gaseous PtOCl⁺, cation of: chlorooxoplatinum by ωB97M-V//ωB97X-D3(BJ) -> ground-state spin multiplicity 3
Σ7 (111) twist grain boundary in fcc Cu by GGA-PBEsol (remark: not checked against measurements) -> work of separation 2.86 J/m²
gas-phase dissociative ionization e⁻ + SnH2Me2 → SnHMe2⁺ + H + 2 e⁻ by CCSD(T)//ωB97X-D3(BJ) (remark: not checked against measurements) -> thermochemical threshold energy at 0 K 9.97 eV
Cl at the symmetric [1-210] tilt grain boundary with (10-13) boundary plane in hcp Ru, one solute atom per 0.67 nm² by r2SCAN meta-GGA (remark: only its sign was checked against measurements; the host has moments that may be an artifact) -> Rice-Wang change in the work of separation per solute atom (negative if embrittling) (solute at its most stable site on either fracture surface) -5.16 eV, change in the work of separation per area (solute at its most stable site on either fracture surface) -1.24 J/m²
polar orthorhombic (Pca21) Hf0.5Zr0.5O2 with Y on 6.25% of the cation sites and compensating vacancies on 1.56% of the O sites, (001) film at -3% biaxial strain, one quasi-random Hf15Zr15Y2O63 cell, single domain, axis 1 the long one and 3 along the polarization as counted from fluorite by GGA-PBEsol (remark: not checked against measurements) -> elastic constant C44 84 GPa, elastic constant C55 89 GPa, elastic constant C66 134 GPa
amorphous gallium zinc oxide with an atomic Ga:Zn ratio of 1:1, Zn atom (neighbours O at 1.88, 1.97 and 2.03 Å; nearest metal Ga at 2.74 Å; 1.54 Å from the defect) at an O vacancy (charge +1; the missing O was bonded to 2 Ga and 1 Zn; nearest metals Zn at 1.5 Å, Ga at 1.8 Å, Ga at 3.0 Å, Ga at 3.1 Å and Ga at 3.3 Å) by HSE06 on r2SCAN geometries (remark: a learned potential made the glass; this form is never the stable one in HSE06) -> net s spin on the atom (in its PAW sphere) 0.039 electrons, net p spin on the atom (in its PAW sphere) 0.040 electrons, net d spin on the atom (in its PAW sphere) 0.011 electrons
amorphous indium gallium zinc oxide with an atomic ratio of In:Ga:Zn = 1:3:6, Ga atom (bonded to 4 O; 3.58 Å from the defect) at interstitial H (charge -1; as H on metal; nearest metals Zn at 1.7 Å, Zn at 1.7 Å, Zn at 2.9 Å, Ga at 3.0 Å and Zn at 3.3 Å) by r2SCAN meta-GGA (remark: such values missed their lab check; a learned potential made the glass; usually not the lowest form at this charge; includes a lasting rearrangement of the glass) -> quadrupole coupling C_Q of ⁷¹Ga 21.8 MHz, field-gradient asymmetry η 0.52
defective monoclinic Hf0.5Zr0.5O2 (P21/c) containing non-charge-compensated O vacancies, 3.12% of O sites, stress-free, one quasi-random Hf16Zr16O62 cell by r2SCAN+rVV10 (remark: not checked against measurements) -> energy relative to the polar Pca21 phase -28.8 meV per formula unit
alpha-quartz O2Si [P3221, trigonal], C_{Si}–Cu_{i} center, charge 0, spin 1/2, about C2 symmetry, nucleus: O with 2 Si at 1.62 to 1.63 Å, 4.26 Å from the atom with the most spin, mean of 2 alike by r2SCAN on HSE06 geometries -> quadrupole coupling eQVzz/h of ¹⁷O -4.71 MHz, net spin on the atom (in its Voronoi cell) 0.006 electrons
AlN, Va_{Al}–H_{i} center, charge -1, spin 1/2, about Cs symmetry, nucleus: H with 1 N at 1.03 Å, part of the defect, 2.65 Å from the atom with the most spin by HSE06 hybrid DFT -> isotropic ¹H hyperfine coupling a 0.77 MHz, axial ¹H hyperfine coupling b (A∥ = a + 2b) 3.88 MHz, net spin on the atom (in its Voronoi cell) 0.006 electrons
amorphous indium gallium zinc oxide with an atomic ratio of In:Ga:Zn = 1:1:4, O atom (bonded to 3 In and 1 Zn; 2.76 Å from the defect) at an O vacancy holding one H (charge +1; as H on metal; the missing O was bonded to 1 In and 3 Zn; nearest metals Zn at 1.7 Å, Zn at 1.9 Å, In at 2.2 Å, Zn at 2.5 Å and Ga at 3.6 Å) by r2SCAN meta-GGA (remark: not checked against measurements; a learned potential made the glass; without the cell's charged background, about 0.2 eV higher per unit of positive charge; with the core hole its sign may differ) -> initial-state O 1s binding-energy shift (relative to its element's mean in the defect-free film) 0.35 eV, initial-state O 1s binding-energy shift (relative to the same atom without the defect) 0.33 eV
t-phase Hf0.5Zr0.5O2 (space group P42/nmc) with 6.25 cation% Ge, clamped to the polar phase's (111) plane at +1% biaxial strain, in its own lowest orientation, one quasi-random Hf15Zr15Ge2O64 cell by DFT-LDA (remark: not checked against measurements; the tetragonal cell is distorted, and is tetragonal only on average) -> shortest edge of the pseudocubic cell 5.012 Å, middle edge of the pseudocubic cell 5.038 Å, longest edge of the pseudocubic cell 5.144 Å
F in place of one Si atom 3.4 Å below the Si/Ti-terminated TiSi(210) surface, axes b < c < a by r2SCAN+rVV10 on rescaled rev-vdW-DF2 geometries (remark: the same calculation in rev-vdW-DF2 missed its lab check on pure metals) -> substitution energy (F taken from gaseous HF minus ½ H2, Si returned to solid Si) 1.19 eV, segregation energy (from the like site 5.0 Å deep, negative if this site is favored) -0.19 eV
Al2Cu [I4/mcm, tetragonal], Cu randomly substituted for Al, 2.9 per 100 lattice sites, or 4% of the Al sites by LDA on PBEsol geometries -> density of states at the Fermi level 0.36 states/(eV atom)
GaInO4Zn [P2/m, monoclinic], W_{In}–O_{i} center, Ga and Zn ordered in rows, charge +1, on the In site with 6 O at 2.17 to 2.23 Å, atom: W with 7 O at 1.82 to 2.18 Å, part of the defect by r2SCAN ΔSCF (remark: such values missed their lab check, which had only other elements) -> initial-state part of the W 4f shift (relative to W on Ga's site at charge +3) -1.27 eV
gas-phase ion-pair formation e⁻ + iBu → C3H6⁺ + CH3⁻ + e⁻, parent molecule: isobutyl radical by B2GP-PLYP-D3(BJ)//ωB97X-D3(BJ) (remark: not checked against measurements) -> thermochemical threshold energy at 0 K 10.41 eV
clean monoclinic ZrO2(-111) surface, surface Zr atom (bonded to 6 O, and to O of the adsorbate; 1.4 Å below the adsorbate-free surface's top heavy atom; one of 2 alike) beside reacted hexafluoroacetylacetone (enol) (split into C5HF6O2 (on Zr) and H (on O)), coverage 0.75 per nm² by r2SCAN ΔSCF on r2SCAN+rVV10 geometries (remark: its lab check passed, but had no case like this; its calibration, in a metal, may not carry over; other products may be lower; less sure for a transition metal in a compound) -> core-level Zr 3d5/2 binding energy (from the vacuum level of the adsorbate-free surface, calibrated to one measured line) 186.84 eV
near-interface N_O after H addition in a stack of amorphous Al2O3 on (001)-oriented bixbyite In2O3, 2.5 Å into the bixbyite In2O3 from interface 1 by r2SCAN meta-GGA (remark: one site in one model; the passivant doesn't stay bonded at the defect; not checked against measurements) -> binding energy (positive if bound) relative to a free H atom (charge +3 before and after) 2.94 eV, binding energy (positive if bound) relative to a free H atom (charge +2 before and after) 3.05 eV, binding energy (positive if bound) relative to a free H atom (Fermi level at the VBM of bixbyite In2O3) 3.51 eV
gaseous Ga(AsH3), name: (arsine)gallium by ωB97M-V//ωB97X-D3(BJ) -> Ga 4p share of the extra electron's orbital in the relaxed anion 84 %, H 1s share of the extra electron's orbital in the relaxed anion 8 %, As 4p share of the extra electron's orbital in the relaxed anion 5 %, root-mean-square radius of the extra electron's orbital in the relaxed anion 2.5 Å
oxygen-vacancy–hydrogen complex near the amorphous SiO2/amorphous InGaZnO4 interface (model no. 2), 0.4 Å into the amorphous SiO2 from interface 1 by HISS (remark: one site in one model; includes a wider rearrangement of the stack; the passivant doesn't stay bonded at the defect; an unsure charge correction; its depth differs with its charge; not checked against measurements) -> passivation reaction energy (negative if exothermic) exchanging atoms with H2 molecules (Fermi level at mid-gap of amorphous InGaZnO4) -2.69 eV
reaction Rh(C2H5)Cl2* + H* → RhCl2* + C2H6* on the Al/Rh-terminated RhAl(110) surface by harmonic transition-state theory on RPBE//rev-vdW-DF2 -> log10 of the forward rate constant in s⁻¹ (200 °C, per site at unit coverages) 5.0, log10 of the forward rate constant in s⁻¹ (300 °C, per site at unit coverages) 6.5, log10 of the forward rate constant in s⁻¹ (400 °C, per site at unit coverages) 7.6, log10 of the backward rate constant in s⁻¹ (300 °C, per site at unit coverages) 0.6
single P-for-Al substitution 2.1 Å under the mixed Al–Ru termination of RuAl(110) by rev-vdW-DF2 (remark: this method missed its lab check on pure metals) -> substitution energy (P taken from gaseous PH3 minus 3/2 H2, Al returned to solid Al) -0.49 eV, segregation energy (from the like site 4.2 Å deep, negative if this site is favored) -0.03 eV
PtSi [Pnma], Al on Pt's site by PBEsol + defect scattering theory (remark: not checked against measurements; the crystal distorts easily, so it may depend on the cell) -> residual resistivity in the dilute limit (averaged over directions) 34.8 μΩ cm per at.%, residual resistivity in the dilute limit (along a) 32.0 μΩ cm per at.%, residual resistivity in the dilute limit (along b) 26.6 μΩ cm per at.%, residual resistivity in the dilute limit (along c) 45.9 μΩ cm per at.%
amorphous indium gallium zinc oxide with an atomic ratio of In:Ga:Zn = 4:2:3, O atom (bonded to 3 In and 1 Zn; 3.03 Å from the defect) at an O vacancy holding one H (charge +1; as H on metal; the missing O was bonded to 1 In, 1 Ga and 2 Zn; nearest metals Zn at 1.9 Å, Zn at 2.0 Å, Ga at 2.9 Å, Ga at 3.0 Å and In at 3.7 Å) by r2SCAN meta-GGA (remark: not checked against measurements; a learned potential made the glass; includes a lasting rearrangement of the glass; without the cell's charged background, about 0.2 eV higher per unit of positive charge; with the core hole its sign may differ) -> initial-state O 1s binding-energy shift (relative to its element's mean in the defect-free film) 0.27 eV, initial-state O 1s binding-energy shift (relative to the same atom without the defect) 0.11 eV
Si, Sn_{Si}–N_{i} center, in its lowest form at each charge by r2SCAN meta-GGA -> relaxation volume (charge +1, Fermi level at the valence band top) 17.4 Å³, relaxation volume (charge +1, Fermi level at the conduction band bottom) 14.6 Å³, slope of the formation energy with tensile biaxial strain in the (001) plane (charge +1, Fermi level at the valence band top, minimum over orientations) -218 meV/%, slope of the formation energy with tensile biaxial strain in the (001) plane (charge +1, Fermi level at the valence band top, maximum over orientations) 36 meV/%, slope of the formation energy with tensile strain under uniaxial stress along [110] (charge +1, Fermi level at the valence band top, minimum over orientations) -132 meV/%, slope of the formation energy with tensile strain under uniaxial stress along [110] (charge +1, Fermi level at the valence band top, maximum over orientations) 97 meV/%
amorphous In-Ga-Zn oxide (In:Ga:Zn = 3:1:2), Ga atom (bonded to 4 O; 3.89 Å from the defect) at an O vacancy (charge 0; the missing O was bonded to 2 In and 1 Ga; nearest metals In at 1.7 Å, In at 2.3 Å, Ga at 2.4 Å, Ga at 3.1 Å and Zn at 3.5 Å) by HSE06 on r2SCAN geometries (remark: such values missed their lab check; a learned potential made the glass; it may ionize in a larger cell) -> quadrupole coupling C_Q of ⁷¹Ga 19.5 MHz
interstitial H in amorphous In-Ga-Zn oxide (In:Ga:Zn = 2:1:3), 162-atom sample no. 4, Fermi level at the conduction band minimum, against ½H2 by DD-PBE0 (remark: a learned potential made the glass; the activation energy is too high, to judge by measurements; the highest saddle's energy is only estimated) -> lowest formation energy plus long-range migration barrier (charge +1) 0.29 eV
gas-phase reaction PCl5 → PCl4 + Cl by ωB97M-V//PBE0-D3(BJ) -> bond dissociation enthalpy at 298 K 234.0 kJ/mol, Gibbs energy of reaction at 298 K and 1 bar 185 kJ/mol, Gibbs energy of reaction at 500 K and 1 bar 152 kJ/mol, Gibbs energy of reaction at 700 K and 1 bar 119 kJ/mol
the gas-phase dissociation SiMe2(NEt2) → SiMe(NEt2) + CH3 by B2GP-PLYP-D3(BJ)//ωB97X-D3(BJ) (remark: not checked against measurements) -> bond dissociation energy at 0 K 2.02 eV
Si2ON2 [Cmc21], vanadium (V, which isn't a vacancy) on Si's site, with the pure elements as reservoirs by rev-vdW-DF2 with HSE06 band edges (remark: not checked against measurements) -> formation energy with Fermi level in mid gap 1.97 eV, most stable charge with Fermi level in mid gap 0.00 e
unsupported 8-cation-layer HfO2 (011) slab cleaved from the monoclinic P21/c phase, at -1.5% biaxial strain, bare by one-shot HSE06 on r2SCAN+rVV10 orbitals and geometries (remark: not checked against measurements; the k-mesh can miss a band edge) -> ionisation energy (mean of both faces) 7.76 eV, electron affinity (mean of both faces) 1.97 eV, calculated band gap (counting any surface states) 5.8 eV
the gas-phase dissociative electron attachment e⁻ + BCl3(NHMe2) → BCl3⁻ + HNMe2 by B2GP-PLYP-D3(BJ)//ωB97X-D3(BJ) (remark: not checked against measurements) -> thermochemical threshold energy at 0 K 0.90 eV